{"compound": "glassy SiO₂", "system": "one Ne atom, transition-state structure in the ring of 9 Si and 9 O forming one cell's limiting constriction, whose centre lies 2.22 Å from the nearest atom of the undistorted network, shortest contact 2.41 Å from guest Ne to host O", "method": "r²SCAN+rVV10", "remark": "a learned potential made the glass", "Bader charge of Ne [e]": -0.03, "largest displacement of an atom of the glass [Å]": 0.20, "strain energy of the glass [eV]": 0.10}
{"compound": "amorphous HfSiO4", "system": "one Ne atom, at one cell's bottleneck, in a ring of 4 Hf, 2 Si and 6 O atoms, centred 1.99 Å from the nearest atom of the undisturbed glass, closest contact Ne to O 2.41 Å, at the transition state", "method": "r²SCAN+rVV10", "remark": "a learned potential made the glass", "Bader charge of Ne [e]": -0.04, "largest displacement of an atom of the glass [Å]": 0.43, "strain energy of the glass [eV]": 0.19}
{"compound": "SiCO glass without hydrogen (carbon content 9 at.%, represented by Si₄₂C₁₀O₆₄)", "system": "one Ne atom, at rest in the deepest energy well of a single cell, centered 3.03 Å from the closest atom of the undisturbed matrix, with a closest contact of 3.04 Å between Ne and O", "method": "r²SCAN+rVV10", "remark": "the glass is a bond-switching model", "Bader charge of Ne [e]": -0.01, "largest displacement of an atom of the glass [Å]": 0.01, "strain energy of the glass [eV]": 0.00}
{"compound": "a-Si:H with 10 at.% H (H₁₂Si₁₀₈ model)", "system": "one Ne atom, at one cell's bottleneck, in a ring of 9 Si atoms, centred 2.25 Å from the nearest atom of the undisturbed glass, closest contact Ne to Si 2.47 Å, at the transition state", "method": "r²SCAN+rVV10", "remark": "a learned potential made the glass", "Bader charge of Ne [e]": -0.13, "largest displacement of an atom of the glass [Å]": 0.30, "strain energy of the glass [eV]": 0.56}
{"compound": "amorphous sp²-BN", "system": "one Ne atom, transition-state structure in the ring of 8 B and 8 N forming one cell's limiting constriction, whose centre lies 2.15 Å from the nearest atom of the undistorted network, shortest contact 2.33 Å from guest Ne to host N", "method": "r²SCAN+rVV10", "remark": "the glass is a bond-switching model", "Bader charge of Ne [e]": -0.05, "largest displacement of an atom of the glass [Å]": 0.18, "strain energy of the glass [eV]": 0.14}
{"compound": "Si₃₆N₂₂C₂₈H₅₄ model of a-SiCN:H at 39 at% H", "system": "one Ne atom, at rest in the deepest energy well of a single cell, centered 2.72 Å from the closest atom of the undisturbed matrix, with a closest contact of 2.73 Å between Ne and H", "method": "r²SCAN+rVV10", "remark": "the glass is a bond-switching model", "Bader charge of Ne [e]": -0.02, "largest displacement of an atom of the glass [Å]": 0.02, "strain energy of the glass [eV]": 0.00}